revPBE run on MoWTaP3 in P3m1 (remark: doubtful: the k-mesh, or the interpolation on it, may be too coarse) finished: density of states N(E) averaged over approximately E_F ± 0.2 eV = 0.436 states/eV per atom
GGA-PBE run on bcc iron in Im-3m finished: density of states N(E) averaged over approximately E_F ± 0.2 eV = 0.950 states/eV per atom, mean Fermi speed = 3.912 10⁵ m/s, spin polarization near the Fermi level = 42.28 %, elastic tensor component C11 = 264.1 GPa, elastic tensor component C12 = 145.6 GPa, largest local magnetic moment (spin contribution) = 2.296 Bohr magnetons [experiment: C11 233 GPa (single crystal, 293 K), C12 141 GPa (α, bcc, single crystal, 298 K), ordered moment 2.2 μB (bcc, for Fe, 0 K, neutron diffraction)]
DFT-LDA run on copper gallium sulfide in P3m1, -3% (0001) biaxial strain finished: density of states N(E) averaged over approximately E_F ± 0.2 eV = 0.122 states/eV per atom
WC run on VHfSe4 in Cmmm finished: density of states N(E) averaged over approximately E_F ± 0.2 eV = 0.647 states/eV per atom, spin polarization near the Fermi level = 81.96 %, largest local magnetic moment (spin contribution) = 1.288 Bohr magnetons